| compound | system | theory | remark | result |
|---|---|---|---|---|
| O diffusion into the Ru(10-10) surface | θ_O = 14.4 nm⁻² (10 atoms/cell), least-bound adatom, IS: lowest on-surface minimum, FS: lowest subsurface minimum at depth ≤ 2.15 Å, rest of the adlayer still adsorbed | rev-vdW-DF2 | not checked against measurements; metastable, as a structure with a displaced host atom lies lower | overall barrier height excluding zero-point energy 0.90 eV; ZPE(TS) − ZPE(IS) -0.04 eV; frequency prefactor evaluated at 300 °C 9.2e+12 s⁻¹ |
| penetration of atomic hydrogen into the silicon-terminated (021) surface of ZrSi2 | axes c < a < b, 1.6 H atoms/nm², from its most stable site up to 2.58 Å deep to that 2.58 to 5.16 Å deep | r2SCAN+rVV10 on rescaled rev-vdW-DF2 geometries | not checked against measurements | overall barrier height excluding zero-point energy 0.54 eV |
| fluorinated (-111) surface of monoclinic HfO2 with 18.3 F atoms per nm² | ligand transfer F* + Al(C2H5)3 → C2H5* + AlF(C2H5)2, which hands C2H5 to a top Hf atom (originally bonded to 5 F and 3 O), 1.31 nm² surface cell | rev-vdW-DF2//r2SCAN+rVV10 | r2SCAN+rVV10 missed its lab check on barriers; a higher saddle may lie on the way; a more strongly bound state lies off this path; the starting site has a lower form; the surface is metastable, as it has a lower form | largest cumulative energy rise from any state to a later one on the reaction and desorption pathway 1.61 eV |
| F-terminated α-Al2O3(0001) (15.3 F/nm²) | ligand transfer F* + AlCl2(CH3) → Cl* + AlFCl(CH3), which hands Cl to a top Al atom (originally bonded to 3 O and 3 F), 1.37 nm² surface cell | rev-vdW-DF2//r2SCAN+rVV10 | r2SCAN+rVV10 missed its lab check on barriers; a surface atom is also pulled from its site; the product has a lower form | largest cumulative energy rise from any state to a later one on the reaction and desorption pathway 2.57 eV |
| α-cristobalite SiO2(101) surface with a single-silanol density of 4.9 nm⁻² | reaction O-Sb(NMe2)2* + H2O → O-Sb(NMe2)(OH)* + HNMe2 (co-reactant's ligand exchange; following O-H* + Sb(NMe2)3 → O-Sb(NMe2)2* + HNMe2; the grafted Sb is bonded to one O of the surface), 1.63 nm² surface cell | HSE06-D3(BJ)//r2SCAN+rVV10 | r2SCAN+rVV10 missed its lab check on barriers; a higher saddle may lie on the way; other bonds change too; the saddle covers only a later part of the step | max(Ej − Ei) over all states i and later states j of the reaction path, including the desorbed state 0.48 eV |